Simulation summary

Within LAK ΔSCF on r²SCAN geometries, a Ti atom (bonded to 5 N at 2.03 to 2.12 Å; 2.2 Å from the defect's centre; 2.1 Å into the electrode from the electrode's other outer plane) at an N vacancy (4.2 Å into the electrode from the electrode's outer plane) in a stack of amorphous HfO2 sandwiched between TiN(001) electrodes (remark: atoms' shifts narrowly missed their lab check; one small model of the interface; the stack has a lower, rebuilt form) is found to have a Ti 2p BE shift vs. the same atom without the defect of -0.25 eV.